First-principles data

formula	system	functional	remark	harmonic wavenumber [cm-1]	harmonic wavenumber with D in place of H [cm-1]
α-cristobalite SiO2(101) with 4.9 single silanols per nm²	band of the O-H stretch of weakly hydrogen-bonded OH bonded to Si (one mode per cell) at the reacting site before the step O-HfCl3* + iPrOH → O-HfCl2(OiPr)* + HCl (earlier: HfCl4 binds at O-H and loses Cl as HCl), 1.6 nm² cell	r²SCAN+rVV10	such values missed their lab check in r2SCAN+rVV10	3783	2756